Simulation summary

We ran r2SCAN+rVV10 on ZrTaSe₄ [P2/m] and found that its Im ε_inter at ħω = 3 eV is 3.7 and its Im ε_inter at ħω = 5 eV is 9.9.

We ran DFT (r2SCAN) on La₃Mg₅ [Im3̄m] and found that its Im ε_inter at ħω = 0.5 eV is 82, its Im ε_inter at ħω = 0.75 eV is 51, its Im ε_inter at ħω = 1 eV is 48, its Im ε_inter at ħω = 1.25 eV is 33, its Im ε_inter at ħω = 1.5 eV is 19 and its Im ε_inter at ħω = 2 eV is 15.

When C16H8O10V2 [I4122] is calculated with r2SCAN+rVV10, the MFA critical temperature T_c is 107 K, the Weiss temperature is -107 K, the magnon bandwidth W is 28 meV and the maximum magnon velocity is 13 km s⁻¹.

When Y₃Mg₃CuAuGa [P6̄] is calculated with DFT (r2SCAN), the electric field gradient V_zz at Cu is 1.36 ×10²¹ V/m², the EFG asymmetry parameter η at the Cu site is 0.00, the Cu quadrupolar coupling constant C_Q (absolute value) is 7.22 MHz, the Cu NQR frequency ν_NQR (highest line) is 3.61 MHz, the electric field gradient V_zz at Ga is 2.54 ×10²¹ V/m² and the EFG asymmetry parameter η at the Ga site is 0.00.

We ran DFT (r2SCAN) on SrMg₃Zn₂ [C2/m] and found that its cell volume per atom is 24.1 Å³ per atom.

We ran DFT (r2SCAN) on Y₅Ga₆ [Cmmm] and found that its elastic constant C44 is 43.4 GPa, its elastic constant C55 is 70.0 GPa and its elastic constant C66 is 52.2 GPa.

We ran DFT (r2SCAN) on ThMn2Si2 [I4/mmm] and found that its K_0 is 106 GPa.

When scandium(III) sulfide (Sc₂S₃) [C2/m] is calculated with DFT (r2SCAN), the Pugh's ratio B/G is 1.42, the v_l is 6.40 km s⁻¹, the transverse acoustic velocity is 3.86 km s⁻¹, the Debye sound velocity v_D is 4.27 km s⁻¹, the Debye characteristic temperature is 458 K and the κ_ph,min is 1.0 W/mK.

When Na₅CoH₈ [Cmmm] is calculated with DFT (r2SCAN), the hull distance is 49 meV atom⁻¹, the E_coh is 2.31 eV/atom and the crystal density is 1.67 g/cm³.

We ran DFT (r2SCAN) on C₃₄H₂₂N₄O₈ [P1̄] and found that its r2SCAN gap without SOC is 2.39 eV.

We ran DFT (r2SCAN) on hafnium lead carbide MAX phase and found that its E_form is -0.72 eV/atom.

We ran r2SCAN+rVV10 on YAuSnTe₃ [P2₁/m] and found that its tellurium 5s occupation number per atom is 1.8, its tellurium 5s band centre (filled states only, valence band top at zero) is -11.25 eV, its tellurium 5p occupation number per atom is 4.5 and its tellurium 5p band centre (filled states only, valence band top at zero) is -2.61 eV.

We ran DFT (r2SCAN) on Ca₃Pd₇Ga₂ [R3̄m] and found that its E_form is -0.76 eV/atom.

When Mg2Ni9O13 [C2/m] is calculated with r2SCAN+U, the net spin moment is 0.42 μ_B/atom.

When CaMg4Zn [Pmma] is calculated with DFT (r2SCAN), the ρλ along the worst axis is 25.1 ×10⁻¹⁶ Ω m².

When Y₃Au₄Ga₂ [C2/m] is calculated with DFT (r2SCAN), the avg. Bader vol. (Y) is 15.3 Å3, the avg. Bader vol. (Au) is 26.8 Å3 and the avg. Bader vol. (Ga) is 17.7 Å3.

When Ta₈Sn [I4/mmm] is calculated with DFT (r2SCAN), the shortest Ta–Ta bond length is 2.79 Å and the nearest-neighbour bond length d(Ta–Sn) is 2.93 Å.

When Li₄MgGa [P6/mmm] is calculated with DFT (r2SCAN), the unscreened free-carrier plasma energy ħω_p is 5.41 eV, the unscreened plasma energy (minimum over polarisation directions) is 4.97 eV, the first (lowest) plasmon energy is 2.98 eV, the spectral width of the transmission window above the plasmon is 0.00 eV, the −Re(ε)/Im(ε) at a wavelength of 633 nm is 1.1 and the absorptance averaged over the solar spectrum in the opaque limit is 31 %.

We ran r2SCAN+rVV10 shifted to the HSE06 gap on Rb2Te3 [Pnma] and found that its n_a(589 nm) is 5.55, its n_b(589 nm) is 2.08 and its refractive index n_c at 589 nm is 4.28.

We ran DFT (r2SCAN) on KTl₃Zn₂F₈ [P3̄m1] and found that its hull distance is 94 meV atom⁻¹, its E_coh is 3.52 eV/atom, its crystal density is 5.90 g/cm³ and its ΔH_f (incl. SOC) is -2.257 eV/atom.

We ran r2SCAN+rVV10 on Ba₄TeI₄ [C2/m] and found that its avg. Bader vol. (Ba) is 31.0 Å3, its avg. Bader vol. (Te) is 54.4 Å3 and its avg. Bader vol. (I) is 55.5 Å3.

We ran DFT (r2SCAN) on Na₄CrO₅ [I4] and found that its energy spacing of the two uppermost valence bands is 0.72 eV.

When Cs₅H₂F₃ [C2/m] is calculated with hybrid DFT (HSE06), the calculated energy gap is 4.29 eV.

We ran DFT (r2SCAN) on ScRh₃Si₇ [R3̄c] and found that its average net Bader charge per Sc atom is 1.68 e, its average net Bader charge per Rh atom is -1.37 e and its average net Bader charge per Si atom is 0.35 e.

We ran hybrid DFT (HSE06) on CH₄I [Ama2] and found that its calculated fundamental gap including spin–orbit effects is 0.00 eV.

We ran DFT (r2SCAN) on TaPt₃ [P2₁/m] and found that its Im ε_inter at ħω = 3 eV is 29 and its Im ε_inter at ħω = 5 eV is 11.

When TiAuAl [F4̄3m] is calculated with DFT (r2SCAN), the density of states effective mass for electrons is 1.8 m_e, the CB effective density of states at 300 K is 6.2e+19 cm⁻³, the energy separation to the next conduction band is 0.16 eV, the hole effective mass is 2.1 m_e, the hole DOS mass m_dh is 11 m_e and the valence band effective density of states N_v at 300 K is 8.6e+20 cm⁻³.

We ran r2SCAN+rVV10 on Mg(ClO₃)₂·6H₂O [P2₁/c] and found that its cell volume per atom is 9.9 Å³ per atom.

When Ba₂SmMoO₆ [P1̄] is calculated with r2SCAN+U, the m_h* at 5° from [11̄0] is 3.4 m_e, the hole eff. mass (8° from ab-plane normal) is 3.7 m_e and the m_h* at 6° from [110] is 32 m_e.

When Zr₄PtAu₃ [Cm] is calculated with DFT (r2SCAN), the DOS(E_F) is 0.76 per eV per atom.

When ordered Cs₁.₅Rb₀.₅CrO₄ [P3̄m1] is calculated with DFT (r2SCAN), the cesium 5p occupation number per atom is 5.9, the cesium 5p band centre (filled states only, valence band top at zero) is -6.10 eV, the rubidium 4p occupation number per atom is 6.0, the rubidium 4p band centre (filled states only, valence band top at zero) is -8.51 eV, the chromium 3d occupation number per atom is 3.9 and the chromium 3d band centre (filled states only, valence band top at zero) is -3.11 eV.

When germanium monosulfide (GeS) [P2₁/m] is calculated with r2SCAN+rVV10, the elastic constant C11 is 50.3 GPa, the elastic constant C12 is 15.0 GPa, the elastic constant C13 is 11.3 GPa, the elastic constant C22 is 119 GPa, the elastic constant C23 is 8.1 GPa and the elastic constant C33 is 40.9 GPa.